Simulation summary

HSE predicts that near-interface Hf_In in an a-HfO<sub>2</sub>/a-In<sub>3</sub>GaZn<sub>2</sub>O<sub>8</sub> stack (4.6 Å from interface 1 in a-In<sub>3</sub>GaZn<sub>2</sub>O<sub>8</sub>, coordinated by 6 O) (remark: one site in one model) has a net spin magnetic moment in charge state +1 of 0.00 Bohr magnetons, a distance from the Hf atom to its nearest bonded neighbor, O, in the +1 charge state of 1.993 Å and an IAO atomic charge of Hf for the defect in charge state +1 of 1.59 e.
HSE predicts that a missing oxygen atom near the interface of o-HfO<sub>2</sub>(100) on a-Al<sub>2</sub>O<sub>3</sub> (2.8 Å deep on the o-HfO<sub>2</sub> side of interface 2, site bound to 4 Hf) (remark: one site in one model) has a net spin magnetic moment in charge state +2 of 0.00 Bohr magnetons and a minimum hafnium–hafnium separation across the vacancy in the +2 charge state of 3.48 Å.
HSE gives the Si vacancy (V_Si) near the SiO<sub>2</sub>/4H-SiC(1-100) interface (5.5 Å past interface 1 into 4H-SiC, position bonded to 4 carbon atoms) (remark: one site in one model; the defect moves or rebonds away from this site) a net spin magnetic moment in charge state +2 of 0.00 Bohr magnetons and a minimum carbon–carbon separation across the vacancy in the +2 charge state of 1.50 Å.
HSE predicts that an O vacancy with added H near the interface of SiO2 on the polar faces of GaN (1.2 Å into the amorphous SiO2 from interface 1, the Ga face, (0001), of GaN against SiO2) (remark: one site in one model) has a net spin magnetic moment in charge state -1 of 0.00 Bohr magnetons, a distance from the H atom to its nearest bonded neighbor, Si, in the -1 charge state of 1.684 Å and an IAO atomic charge of H for the defect in charge state -1 of -0.15 e.
HSE gives O-deficient site (V_O) with added F close to the a-HfO<sub>2</sub>/a-SiO<sub>2</sub> interface (2.7 angstroms inside the HfO<sub>2</sub> (amorphous) from interface 1) (remark: one site in one model) a net spin magnetic moment in charge state 0 of 1 Bohr magnetons, a distance from the F atom to its nearest bonded neighbor, Hf, in the 0 charge state of 2.165 Å, an IAO atomic charge of F for the defect in charge state 0 of -0.51 e and a Hirshfeld spin moment of the Hf atom carrying the most spin, charge state 0 of 0.38 Bohr magnetons.
HSE06+D3(BJ) predicts that an O vacancy in the interfacial region between an amorphous Al<sub>2</sub>O<sub>3</sub> film and the SnO(001) substrate (2.6 Å from interface 2 in a-Al<sub>2</sub>O<sub>3</sub>, coordinated by 3 Al) (remark: one site in one model) has a net spin magnetic moment in charge state +2 of 0.00 Bohr magnetons and a minimum aluminum–aluminum separation across the vacancy in the +2 charge state of 3.05 Å.
HSE gives a Ga vacancy with added 3 H near the interface of Al2O3 on As-terminated In0.5Ga0.5As(001) (5.4 Å deep in In<sub>0.5</sub>Ga<sub>0.5</sub>As, interface 1, top As-terminated In<sub>0.5</sub>Ga<sub>0.5</sub>As(001)/Al<sub>2</sub>O<sub>3</sub> interface) (remark: one site in one model) a net spin magnetic moment in charge state 0 of 0.00 Bohr magnetons.
HSE predicts that an O vacancy with added 2 F near the interface of SiO2 on Si0.75Ge0.25(001) strained to Si (z = 0.3 Å into Si<sub>0.75</sub>Ge<sub>0.25</sub>, with z = 0 at interface 1) (remark: one site in one model) has a net spin magnetic moment in charge state +1 of 1 Bohr magnetons and a Hirshfeld spin moment of the Ge atom carrying the most spin, charge state +1 of 0.50 Bohr magnetons.
HSE predicts that Cu_i point defect near the interface of a-Al<sub>2</sub>O<sub>3</sub> on a-InGa<sub>3</sub>Zn<sub>2</sub>O<sub>8</sub> (1.0 Å inside a-InGa<sub>3</sub>Zn<sub>2</sub>O<sub>8</sub> from interface 2, O coordination number 4 (q = +3) and 2 (q = +1)) (remark: one site in one model) has a net spin magnetic moment in charge state +1 of 0.00 Bohr magnetons, a distance from the Cu atom to its nearest bonded neighbor, O, in the +1 charge state of 1.917 Å and an IAO atomic charge of Cu for the defect in charge state +1 of 0.79 e.
HSE predicts that an As vacancy near the pseudomorphic Al<sub>0.25</sub>Ga<sub>0.75</sub>As/GaAs(001) interface (5.0 Å into Al<sub>0.25</sub>Ga<sub>0.75</sub>As from interface no. 1, site having 1 Al and 3 Ga atoms as bonding partners) (remark: one site in one model) has a net spin magnetic moment in charge state +1 of 0.00 Bohr magnetons and a minimum Al-Ga distance across the vacancy (q = +1) of 3.00 Å.
r²SCAN gives an extra Ni atom in amorphous SiOₓ with x = 1.75 (charge 0, mean over cells) (remark: the glass is a bond-switching model) a net spin moment at the transition state of migration of 0.0 Bohr magnetons, a nearest-neighbour distance of Ni at the migration saddle point of 1.91 Å and an E<sub>strain</sub>(TS) of the amorphous host, migration of 1.59 eV.
HSE gives vacant As site near the boundary between HfO<sub>2</sub> and GaAs(110) (at 0.9 Å into GaAs off interface 1, the GaAs (110) upper face bordering HfO<sub>2</sub>, with bonds to 3 Ga and 1 Hf) (remark: one site in one model) a net spin magnetic moment in charge state +1 of 0.00 Bohr magnetons and a minimum gallium–gallium separation across the vacancy in the +1 charge state of 2.61 Å.